Calculated properties

## Pb₂TiSnO₆ [#25]
mBJ results
mean electron mass: 0.66 m_e

## NaAgCuF4 [Pc], +4.5% shear strain between [010] and [001]
PBEsol+U results
remark: doubtful
mean electron mass: 2.58 m_e